DFT results

r2SCAN molecular dynamics run on GaN(0001) with three Cl for every four top Ga atoms, one impact of a neutral 35 eV Ar atom, normal incidence, impact parameter 1.42 Å to Cl (1.8 Å above the top) and 0.16 Å to Ga (0.1 Å below the top), slab at 0 K (remark: the total energy wasn't well conserved; one trajectory, not a mean) finished: kinetic energy of the atoms that stay (at the run's end, after 352 fs) = 8.54 eV, gain in potential energy (at the run's end, after 352 fs) = 15.00 eV, energy carried off by the damping that stands for the surrounding solid (at the run's end, after 352 fs) = 6.22 eV
r2SCAN molecular dynamics run on amorphous SiO2 with 4.1 Si-CH3 per nm², one impact of a neutral 25 eV Ar atom, θ = 0°, aim point 0.1 Å from the topmost Si atom, impact parameters 1.28 Å to H at 1.7 Å above the top and 1.40 Å to C at 0.8 Å above the top, T = 0 K (remark: the total energy wasn't well conserved; one trajectory, not a mean; a learned potential made the glass) finished: kinetic energy of the atoms that stay (at the run's end, after 548 fs) = 5.69 eV, gain in potential energy (at the run's end, after 548 fs) = 4.94 eV, energy carried off by the damping that stands for the surrounding solid (at the run's end, after 548 fs) = 12.50 eV
r2SCAN molecular dynamics run on chlorinated monoclinic HfO2(-111) (2.3 terminal Cl nm⁻², 6.9 bridging Cl nm⁻²), one impact of a neutral 50 eV Ar atom, normal incidence, impact parameter 0.48 Å to Cl (1.1 Å above the top) and 1.72 Å to Hf (0.6 Å below the top), slab at 0 K (remark: one trajectory, not a mean) finished: kinetic energy of the atoms that stay (at the run's end, after 385 fs) = 13.55 eV, gain in potential energy (at the run's end, after 385 fs) = 17.79 eV, energy carried off by the damping that stands for the surrounding solid (at the run's end, after 385 fs) = 16.08 eV